Simulation summary

Within transition-state theory on r²SCAN+rVV10, the reaction SiH3Cl(g) → SiH2Cl* + H* (dissociative adsorption; SiH2Cl goes to the Ge atom and H to the Si atom) at neighbouring atoms of two dimers in one row (bare Si and bare Ge) on clean (001) surface of silicon with 2×1 periodicity (2.36 nm² cell) (remark: this method missed its lab check on barriers; a state with two lone dangling bonds may have a lower, spin-polarized form) is found to have a log10 of the rate of crossing the barrier in s⁻¹ (from the gas at 1 Torr, per free site, 400 °C) of 1.5, a log10 of the rate of crossing the barrier in s⁻¹ (from the gas at 1 Torr, per free site, 600 °C) of 1.6, a log10 of the rate of crossing the barrier in s⁻¹ (from the gas at 1 Torr, per free site, 800 °C) of 1.7, a log10 of the rate of crossing the barrier in s⁻¹ (from the gas at 1 Torr, per free site, 1000 °C) of 1.8, a log10 of the rate constant of crossing the barrier in s⁻¹ (from the adsorbed state, 400 °C) of 8.6 and a log10 of the rate constant of crossing the barrier in s⁻¹ (from the adsorbed state, 600 °C) of 9.3.

The (O(C)–V(C)) defect complex in 4H-SiC (4H polytype, charge +1, spin 1/2, on the hexagonal site of C and the quasi-cubic site of C, about Cs symmetry, nucleus: Si with 4 C at 1.88 to 1.93 Å, 3.12 Å from the atom with the most spin, mean of 2 alike) was studied in r²SCAN on HSE06 geometries, where its net spin on the atom (in its Voronoi cell) equals 0.005 electrons.

the gas-phase ion-pair formation e⁻ + SiMe2(nPr) → SiMe(nPr)⁺ + CH3⁻ + e⁻ was studied in CCSD(T)//ωB97X-D3(BJ) (remark: not checked against measurements), where its thermochemical threshold energy at 0 K equals 10.16 eV.

the gas-phase dissociative electron attachment e⁻ + InCl2(OSiMe3) → InCl(OSiMe3) + Cl⁻ was studied in r²SCAN-D4//ωB97X-D3(BJ) (remark: not checked against measurements), where its thermochemical threshold energy at 0 K equals 0.12 eV.